First-principles data

compound  space group  functional  mixing enthalpy with respect to I213 Cu3Se2Cl2 and I213 Cu3S2Cl2 [meV atom⁻¹]
rhombohedral Cu6SeS3Cl4  R3, no. 146  r2SCAN meta-GGA  -0.442